{"formula": "AlF₅Mn", "sg": "Cmcm", "case": "Fe_Mn, 1/6 substitution", "xc": "DFT-HSE06", "remark": "doubtful: it includes the strain energy of another functional's geometry", "substitution energy E_sub [eV]": 0.96}
{"formula": "AlTi₂", "sg": "I4/mmm", "case": "Cd_Al, 1/9 substitution", "xc": "DFT-PBEsol", "substitution energy E_sub [eV]": 0.79}
{"formula": "hexagonal-diamond germanium", "sg": "P6₃/mmc", "case": "Fe_Ge, 1/48 substitution", "xc": "DFT-PBEsol", "substitution energy E_sub [eV]": 1.81}
{"formula": "ordered InP₀.₅As₀.₅", "sg": "Pmn2₁", "case": "Zn_In (next to 4 As), 1/16 substitution", "xc": "optB88-vdW", "remark": "doubtful: it includes the strain energy of another functional's geometry", "substitution energy E_sub [eV]": 0.62}
{"formula": "ordered Mg₀.₁₂₅Cd₀.₈₇₅O", "sg": "P3m1", "case": "Cu_Cd (site 2 of 3), 1/21 substitution", "xc": "SevenNet-0 (machine-learned potential)", "substitution energy E_sub [eV]": 1.68}
{"formula": "NTaTi₃", "sg": "Pm3̄m", "case": "C_N, 1/8 substitution", "xc": "DFT-HSE06", "substitution energy E_sub [eV]": 2.27}
{"formula": "Ba₃O₉Ru₂Zr", "sg": "P6₃/mmc", "case": "Cr_Ru, 1/4 substitution", "xc": "DFT-HSE06", "remark": "doubtful: the cell isn't fully relaxed", "substitution energy E_sub [eV]": -5.25}
{"formula": "CHf₄N", "sg": "Cmmm", "case": "Ta_Hf (next to 2 C and 1 N), 1/16 substitution", "xc": "PET-OMat-S (machine-learned potential)", "substitution energy E_sub [eV]": 0.15}
{"formula": "Ge₂SbSe₃Y₆", "sg": "P1̄", "case": "I_Se (site 2 of 2), 1/12 substitution", "xc": "DFT-PBEsol", "substitution energy E_sub [eV]": 1.49}
{"formula": "AgCo₂Rh", "sg": "P3m1", "case": "Ni_Co (next to 9 Co and 3 Rh), 1/18 substitution", "xc": "MACE-MPA-0 (machine-learned potential)", "substitution energy E_sub [eV]": 0.14}
{"formula": "CrRh₃", "sg": "Pm3̄m", "case": "Cd_Cr, 1/8 substitution", "xc": "DFT-HSE06", "remark": "doubtful", "substitution energy E_sub [eV]": 0.75}
{"formula": "chalcopyrite BCuS₂", "case": "Mn_Cu, 1/8 substitution", "xc": "DFT-r2SCAN", "substitution energy E_sub [eV]": 0.71}
{"formula": "η-carbide CCr₃Nb₃", "case": "Ti_Cr (6-fold site), 1/12 substitution", "xc": "DFT-PBEsol", "substitution energy E_sub [eV]": 0.14}
{"formula": "niobium tetratelluride", "sg": "C2/c", "case": "Lu_Nb, 1/6 substitution", "xc": "DFT-HSE06", "remark": "doubtful: it includes the strain energy of another functional's geometry", "substitution energy E_sub [eV]": -1.65}
{"formula": "UO3", "sg": "P212121", "case": "Se substituting for O (site 1 of 3), 1 in 24", "xc": "DFT-r2SCAN", "remark": "doubtful: it includes the strain energy of another functional's geometry", "substitution energy E_sub [eV]": 4.38}
{"formula": "AgInSe₃Zn", "sg": "Cm", "case": "Hg_In, 1/6 substitution", "xc": "r2SCAN+rVV10", "substitution energy E_sub [eV]": 1.59}
{"formula": "D019 Fe₃Ge", "case": "Cu_Ge, 1/6 substitution", "xc": "MACE-MPA-0 (machine-learned potential)", "substitution energy E_sub [eV]": 0.76}
{"formula": "CNbV", "sg": "P3m1", "case": "Ge_C (next to 6 V), 1/12 substitution", "xc": "DFT-r2SCAN", "substitution energy E_sub [eV]": 3.76}
{"formula": "ordered InP₀.₅As₀.₃₇₅Sb₀.₁₂₅", "sg": "Cm", "case": "Cd_In (site 7 of 8), 1/16 substitution", "xc": "DFT (LDA)", "remark": "doubtful: it includes the strain energy of another functional's geometry", "substitution energy E_sub [eV]": 0.67}
{"formula": "BaPtTi", "sg": "P4/nmm", "case": "Ni_Pt, 1/8 substitution", "xc": "PET-OMat-S (machine-learned potential)", "substitution energy E_sub [eV]": 1.70}
{"formula": "delafossite CuO₂Y", "sg": "R3̄m", "case": "Ag_Cu, 1/7 substitution", "xc": "DFT-HSE06", "remark": "doubtful: it includes the strain energy of another functional's geometry", "substitution energy E_sub [eV]": 0.70}
{"formula": "RhPdBi4", "sg": "P4/mmm", "case": "Cd substituting for Bi, 1 in 16", "xc": "DFT-HSE06", "substitution energy E_sub [eV]": 0.30}
{"formula": "AgAuK₂O₄", "sg": "Pm", "case": "Hg_Ag, 1/4 substitution", "xc": "r2SCAN+D3(BJ)-ATM", "remark": "doubtful: it relaxed to a cell whose proportions differ from the given one's by over 8%", "substitution energy E_sub [eV]": 0.24}
{"formula": "OPScSr", "sg": "Pmc2₁", "case": "Cl_O, 1/8 substitution", "xc": "DFT (LDA)", "remark": "doubtful: it includes the strain energy of another functional's geometry", "substitution energy E_sub [eV]": 3.63}
{"formula": "uranium oxysulphide", "sg": "P4/nmm", "case": "Cl_S, 1/8 substitution", "xc": "DFT-HSE06", "remark": "doubtful: it includes the strain energy of another functional's geometry", "substitution energy E_sub [eV]": -0.14}
{"formula": "Pd₄YZn₈", "sg": "C2/m", "case": "Mg_Zn (12-fold site), 1/16 substitution", "xc": "SOGGA", "remark": "doubtful: it includes the strain energy of another functional's geometry", "substitution energy E_sub [eV]": 0.05}
{"formula": "Au3VSe4", "sg": "P-43m", "case": "Cl substituting for Se, 1 in 16", "xc": "DFT-r2SCAN", "remark": "doubtful: the run may have ended in a false, metastable or unconverged electronic or spin state", "substitution energy E_sub [eV]": -0.31}
{"formula": "MgC2", "sg": "P42/mnm", "case": "Se substituting for Mg, 1 in 16", "xc": "DFT-HSE06", "substitution energy E_sub [eV]": 5.19}
{"formula": "Nb₂NiS₄Se₂", "case": "Te_S (next to 3 Nb) in a sheet, 1/12 substitution", "xc": "DFT-PBEsol", "substitution energy E_sub [eV]": 0.92}
{"formula": "In5GaP5Sb", "sg": "Pmm2", "case": "Se substituting for P (site 3 of 5), 1 in 20", "xc": "DFT-r2SCAN", "substitution energy E_sub [eV]": 0.20}
{"formula": "ordered Mg₀.₇₅Cd₀.₂₅O", "sg": "Pmn2₁", "case": "Ga_Cd, 1/4 substitution", "xc": "DFT-HSE06", "remark": "doubtful: it includes the strain energy of another functional's geometry", "substitution energy E_sub [eV]": -0.38}
{"formula": "rhombohedral trinickel carbide", "case": "Ta_Ni, 1/24 substitution", "xc": "DFT-PBEsol", "substitution energy E_sub [eV]": -0.18}